{"compound": "NH₂/NH-terminated β-Si₃N₄(0001) (6.0 NH₂ nm⁻², 6.0 NH nm⁻²)", "system": "band of the torsion of CH3 bonded to N (the lower in wavenumber of 2 such; one mode per cell) at the reacting site after the step N-H* + HfCp(NMe2)3 → N-Hf(C5H5)(NMe2)2* + HNMe2, cell area 1.5 nm²", "method": "GGA-PBEsol", "remark": "such values missed their lab check in r2SCAN+rVV10; the product may have lower forms; less sure, as it couples to atoms that were held", "harmonic frequency [cm^-1]": 279}
{"compound": "(110)-oriented silicon with hydrogen surface termination outside the reaction site", "system": "band of the Si-H stretch of SiH bonded to three Si (one mode per cell) at the reacting site after the step SiH3* → SiH* + H2(g) (at two bonded surface atoms (Ge-SiH3 and Ge-H)), cell area 1.3 nm²", "method": "GGA-PBEsol", "remark": "the product may have lower forms", "harmonic frequency [cm^-1]": 2091}
{"compound": "amorphous SiO2 with 4.1 OH per nm²", "system": "band of the bend of OH bonded to Si (mixed with the motion of the slab's own bonds; Si-O stretch of OH bonded to Si; the 2nd highest in wavenumber of 3 such; one mode per cell) at the reacting site before the step O-H* + Si(nPr)(OMe)3 → O-Si(nPr)(OMe)2* + MeOH, 1.5 nm² cell", "method": "r2SCAN+rVV10", "remark": "such values missed their lab check in r2SCAN+rVV10; one small patch, and a learned potential made the glass; less sure, as it couples to atoms that were held", "harmonic frequency [cm^-1]": 869}
{"compound": "4H-SiC", "system": "defect pair of a C-on-Si antisite defect and H at an interstitial site (C_Si–Hᵢ), 4H polytype, charge +1, Cs symmetry, local vibrational mode: the 2nd highest of 6", "method": "r²SCAN", "remark": "may lie within the host's longitudinal optical band", "harmonic vibrational frequency [cm^-1]": 1004, "harmonic frequency calculated in the 96-atom host supercell with one k-point [cm^-1]": 1002, "wavenumber ν̃ in the harmonic approximation for ²H on the defect's H site [cm^-1]": 998, "harmonic vibrational wavenumber after ¹²C → ¹³C isotopic substitution of the defect's C [cm^-1]": 989}
{"compound": "gaseous MgI2⁺", "system": "doublet, cation of: magnesium diiodide", "method": "ωB97X-D3(BJ)", "harmonic normal-mode frequency no. 1 of 3 counted from the lowest [cm^-1]": 93, "harmonic normal-mode frequency no. 2 of 3 counted from the lowest [cm^-1]": 297, "harmonic normal-mode frequency no. 3 of 3 counted from the lowest [cm^-1]": 365}
{"compound": "monoclinic HfO₂", "space_group": "P2₁/c", "system": "defect pair of Si at the Hf position and Zr at the Hf position (Si_Hf–Zr_Hf), charge 0, C1 symmetry, local vibrational mode: the 2nd highest of 2, mainly a stretch of O-Si", "method": "RPBE at r2SCAN's lattice", "remark": "its lab check passed, but had no case like this; the structure may be metastable in r2SCAN; may lie within the host's longitudinal optical band", "harmonic vibrational frequency [cm^-1]": 827}
{"compound": "α-Al₂O₃", "space_group": "R-3c", "system": "defect pair of C at the Al position and N at the O position (C_Al–N_O), charge -2, C1 symmetry, local vibrational mode: the only one, mainly a stretch of C-N", "method": "PBEsol at r2SCAN's lattice", "remark": "its lab check passed, but had no case like this", "harmonic vibrational frequency [cm^-1]": 1691}
{"compound": "Si₂N₂O", "space_group": "Cmc2₁", "system": "defect pair of a N-on-O antisite defect and an O-site vacancy (N_O–V_O), charge -1, Cs symmetry, local vibrational mode: the 2nd highest of 2, in a phonon gap", "method": "r²SCAN", "remark": "its lab check passed, but had no case like this; the structure may be metastable in r2SCAN; may lie within the host's longitudinal optical band", "harmonic vibrational frequency [cm^-1]": 795, "harmonic frequency ω with nitrogen-15 substituted for the defect's nitrogen-14 atom [cm^-1]": 791}
{"compound": "gaseous CFBrI⁺", "system": "singlet, cation of: bromofluoroiodomethyl radical", "method": "ωB97X-D3(BJ)", "harmonic normal-mode frequency no. 1 of 6 counted from the lowest [cm^-1]": 171, "harmonic normal-mode frequency no. 2 of 6 counted from the lowest [cm^-1]": 335, "harmonic normal-mode frequency no. 3 of 6 counted from the lowest [cm^-1]": 455, "harmonic normal-mode frequency no. 4 of 6 counted from the lowest [cm^-1]": 493, "harmonic normal-mode frequency no. 5 of 6 counted from the lowest [cm^-1]": 981, "harmonic normal-mode frequency no. 6 of 6 counted from the lowest [cm^-1]": 1353}
{"compound": "HfZrO₄", "space_group": "Pc", "system": "defect pair of N at the O position and Sr at the Hf position (N_O–Sr_Hf), polar orthorhombic phase, Hf and Zr in alternate (001) planes, charge 0, at a 3-fold site of O, C1 symmetry, local vibrational mode: the only one, mainly a stretch of O-N", "method": "r²SCAN", "remark": "its lab check passed, but had no case like this", "harmonic vibrational frequency [cm^-1]": 1012, "harmonic frequency ω with nitrogen-15 substituted for the defect's nitrogen-14 atom [cm^-1]": 994, "harmonic wavenumber after ¹⁶O → ¹⁸O isotopic substitution of one oxygen atom 1.39 Å from the defect's nitrogen [cm^-1]": 986}
{"compound": "dimerized Ge(100) slab (2×1 reconstruction, one terminal H per dimer atom)", "system": "band of the antisymmetric C-H stretch of CH3 bonded to N (2 modes per cell) at the reacting site after the step Ge-H* + SiMe3(NMe2) → Ge-NMe2* + SiHMe3, cell area 1.3 nm²", "method": "rev-vdW-DF2", "remark": "the product may have lower forms", "intensity-weighted centroid of the harmonic frequencies [cm^-1]": 2980}
{"compound": "bare AlN(10-10)", "system": "band of the Mo-N stretch of N bonded to two Al and Mo (one mode per cell) at the reacting site after the step MoO2Cl2 → MoO2Cl* + Cl*, 0.9 nm² cell", "method": "r2SCAN+rVV10", "remark": "the product may have lower forms", "harmonic frequency [cm^-1]": 911}